{"compound": "magnesium titanium oxide (MgTi2O4)", "space_group": "I4_1/a, No. 88", "method": "r²SCAN+U", "E_form [eV/atom]": -3.1}
{"compound": "ScInO3", "space_group": "P63cm", "method": "Slack's formula on r²SCAN's elastic constants", "lattice thermal conductivity at room temperature from the Slack model [W/(m K)]": 1.9}